Simulation summary

bare (100)-oriented silicon surface with asymmetric dimers in a primitive (2×2) pattern, Cl atom (bonded to Si; one of 2 alike) of intact adsorbed SiCl2, adsorbed at a surface density of 0.85 × 10¹⁴ per cm² | r²SCAN on r²SCAN+rVV10 geometries (remark: at best metastable, as a reacted form is lower) | ground-state QTAIM charge of Cl -0.74 e | atoms-in-molecules (AIM) charge on Cl with the core vacancy present and its charge counted -0.03 e | screening electrons gained by the adsorbate with the core hole (Bader count, which overstates charge transfer) 0.63
w-AlN, complex of an oxygen substitutional on nitrogen and an oxygen substitutional on nitrogen, lowest-energy structure taken separately for each charge | HSE06 (remark: the pair may not be bound; not checked against measurements) | ΔE_f (q = +2, E_F = E_VBM) at a hydrostatic volume change ΔV/V_0 = -1.5% -20 meV | ΔE_f (q = +2, E_F = E_VBM) at a hydrostatic volume change ΔV/V_0 = +1.5% 18 meV | change in defect formation energy at -2% biaxial strain in the (001) plane for charge state +2, with the Fermi level at the VBM -373 meV | change in defect formation energy at +2% biaxial strain in the (001) plane for charge state +2, with the Fermi level at the VBM 351 meV | ΔE_form (-1% strain, uniaxial stress ∥ [100], q = +2, E_F at VBM, most stable orientation) -76 meV | ΔE_form (+1% strain, uniaxial stress ∥ [100], q = +2, E_F at VBM, most stable orientation) 65 meV